Q: What does r2SCAN give for FeAsS [P21/c]?
A: The total (electronic + ionic) dielectric constant is 30.4.

Task: estimate the r2SCAN result for intermetallic SrCaSn [Pnma, no. 62].
Answer: total (electronic + ionic) dielectric constant 23.0

Q: What does r2SCAN and r2SCAN+rVV10 give for the sodium silver antimonide Na₂AgSb [Cmcm, no. 63]?
A: The total (electronic + ionic) dielectric constant is 15.8.

Task: estimate the r2SCAN result for the gold indium sulfide AuInS₂ [R3̄m, no. 166].
Answer: total (electronic + ionic) dielectric constant 10.8

Task: estimate the r2SCAN result for MoO3 [Pc].
Answer: total (electronic + ionic) dielectric constant 20.3
Experimentally, MoO3 (Pnma) has a static permittivity of 18 (298 K, at 1-40 kHz).

Task: estimate the r2SCAN and r2SCAN+rVV10 result for SbAsO₄ [P2₁/m, no. 11].
Answer: total (electronic + ionic) dielectric constant 16.5

Q: What does r2SCAN give for the hafnium sulfide HfS₂ [Fd3̄m, no. 227]?
A: The total (electronic + ionic) dielectric constant is 34.4.
When HfS2 (P-3m1) is measured, the static permittivity is 23.1 (in the basal plane, infrared reflectivity).

Task: estimate the r2SCAN result for SrBi2O6 [P-31m].
Answer: total (electronic + ionic) dielectric constant 10.8

Task: estimate the r2SCAN result for AgGaSeS [Cc].
Answer: total (electronic + ionic) dielectric constant 9.9

Q: What does r2SCAN give for half-Heusler SnRhTa?
A: The total (electronic + ionic) dielectric constant is 26.7.

Q: What does r2SCAN+U and HSE06 give for the magnesium nickel cobalt fluoride MgNiCoF₆ [P3̄1c, no. 163]?
A: The total (electronic + ionic) dielectric constant is 5.4.

Q: What does r2SCAN and HSE06 give for SrCa3Cu2O6 [Cm]?
A: The total (electronic + ionic) dielectric constant is 12.9.

Q: What does r2SCAN and r2SCAN+rVV10 give for the tungsten molybdenum sulfide W₂MoS₆ [P6̄m2, no. 187]?
A: The total (electronic + ionic) dielectric constant is 10.5.

Task: estimate the r2SCAN and r2SCAN+rVV10 result for ordered MoSe₁.₅S₀.₅ [P3m1, no. 156].
Answer: total (electronic + ionic) dielectric constant 13.0

Q: What does r2SCAN+U and HSE06 give for the lanthanum chromium ruthenium oxide LaCrRuO₆ [P1̄, no. 2]?
A: The total (electronic + ionic) dielectric constant is 23.4.

Task: estimate the r2SCAN result for the promethium oxide Pm₂O₃ [Ia3̄, no. 206].
Answer: total (electronic + ionic) dielectric constant 14.1

Q: What does r2SCAN give for KNd2CuS4 [Cmcm]?
A: The total (electronic + ionic) dielectric constant is 14.9.

Task: estimate the r2SCAN and HSE06 result for Ba2Ag(PO4)2 [C2/m].
Answer: total (electronic + ionic) dielectric constant 7.1

Task: estimate the r2SCAN result for the silver zinc tin sulfide Ag₂ZnSnS₄ [I4̄2m, no. 121].
Answer: total (electronic + ionic) dielectric constant 9.8

Task: estimate the r2SCAN result for CaPdB₂O₆ [R3̄, no. 148].
Answer: total (electronic + ionic) dielectric constant 9.7

Task: estimate the r2SCAN result for intermetallic Nb₂RuPdSn₂ [I4̄2d, no. 122].
Answer: total (electronic + ionic) dielectric constant 35.0

Q: What does r2SCAN+U and HSE06 give for CoFe₂P₃O₁₂ [R3̄c, no. 167]?
A: The total (electronic + ionic) dielectric constant is 12.8.

Task: estimate the r2SCAN and HSE06 result for the cadmium rhodium fluoride CdRhF₆ [R3̄, no. 148].
Answer: total (electronic + ionic) dielectric constant 5.8

Q: What does r2SCAN and r2SCAN+rVV10 give for POF [P21]?
A: The total (electronic + ionic) dielectric constant is 4.4.

Q: What does r2SCAN and r2SCAN+rVV10 give for the barium strontium silver phosphide BaSrAg₂P₂ [P3̄m1, no. 164]?
A: The total (electronic + ionic) dielectric constant is 21.3.

Task: estimate the r2SCAN result for the lutetium zirconium oxide Lu₄Zr₃O₁₂ [P1̄, no. 2].
Answer: total (electronic + ionic) dielectric constant 20.3

Q: What does r2SCAN give for the silver bismuth chromium oxide AgBiCr₄O₁₄ [I4, no. 79] (remark: has imaginary modes)?
A: The total (electronic + ionic) dielectric constant is 22.9.

Task: estimate the r2SCAN result for PrP3O9 [C2221].
Answer: total (electronic + ionic) dielectric constant 6.7

Q: What does r2SCAN and r2SCAN+rVV10 give for the strontium zinc antimonide Sr₂ZnSb₂ [Cmc2₁, no. 36]?
A: The total (electronic + ionic) dielectric constant is 16.4.

Q: What does r2SCAN give for NaGeNbO₅ [P2₁/c, no. 14]?
A: The total (electronic + ionic) dielectric constant is 15.1.

Q: What does r2SCAN+U and HSE06 give for Rb2NaCrF6 [Fm-3m]?
A: The total (electronic + ionic) dielectric constant is 5.6.

Task: estimate the r2SCAN+U+rVV10 and HSE06 result for Mo₂VSe₂S₄ [P3m1, no. 156].
Answer: total (electronic + ionic) dielectric constant 12.6